r2SCAN meta-GGA gives cubic Ce3SiI3 (I4132, cubic) (remark: the magnetic order is undecided) a largest atomic moment of 1.10 μB, a magnetisation of 0.00 T, a size of the spin polarisation at Fermi level of 0.00 % and a lead of parallel spins over the best other order of -4 meV per magnetic atom. r2SCAN meta-GGA gives tetragonal NdMn4Al8 (I4/mmm, tetragonal) (remark: 4f moments left out) a largest atomic moment of 2.86 μB, a magnetisation of 0.00 T, a size of the spin polarisation at Fermi level of 0.00 % and a lead of parallel spins over the best other order of -7 meV per magnetic atom. HSE06 hybrid DFT gives Zn8NiSc15O32 (C2/m) (remark: the magnetic order is undecided) a largest atomic moment of 0.91 μB and a magnetisation of 0.02 T. r2SCAN meta-GGA predicts that tetragonal Sr5In3 (I4/mcm, tetragonal) has a largest atomic moment of 0.15 μB, a magnetisation of 0.01 T, a size of the spin polarisation at Fermi level of 23 % and a lead of parallel spins over the best other order of 14 meV per magnetic atom. r²SCAN+U predicts that monoclinic Y15ScMo16O48 (Cm, monoclinic) has a largest atomic moment of 1.67 μB, a magnetisation of 0.00 T and a lead of parallel spins over the best other order of -58 meV per magnetic atom. r2SCAN meta-GGA predicts that tetragonal Ru2WSi (I4/mmm, tetragonal) has a largest atomic moment of 0.56 μB, a magnetisation of 0.32 T, a size of the spin polarisation at Fermi level of 36 % and a lead of parallel spins over the best other order of 13 meV per magnetic atom. r2SCAN meta-GGA gives tetragonal Mn2FeGe5 (P-4n2, tetragonal) a largest atomic moment of 2.72 μB, a magnetisation of 0.00 T, a size of the spin polarisation at Fermi level of 51 % and a lead of parallel spins over the best other order of -133 meV per magnetic atom. r2SCAN meta-GGA gives C15 NpNi2 a largest atomic moment of 3.41 μB, a magnetisation of 0.00 T, a size of the spin polarisation at Fermi level of 0.00 % and a lead of parallel spins over the best other order of -59 meV per magnetic atom. Measurements on it find a saturation moment per atom of 0.367 μB (Laves phase, polycrystal, 5 K, extrapolated to saturation).